crystal	method	remark	n-type Schottky barrier [eV]	p-type Schottky barrier [eV]
VH2/4H-SiC (000-1) contact	r2SCAN with HSE06 band edges	this method failed its lab check	0.99	2.15